Crystal; Case; Theory; Effective coordination number of gallium; Mean Ga bond length [Å]; Effective coordination number of hafnium; Mean Hf bond length [Å]; Effective coordination number of vanadium; Mean V bond length [Å]
polar Pca2₁ HfO2 with cation-site fractions of 9.38% Ga and 9.38% V; stress-free, Hf26Ga3V3O64 SQS supercell, one configuration; r2SCAN+rVV10; 4.8; 1.964; 6.4; 2.113; 4.5; 1.810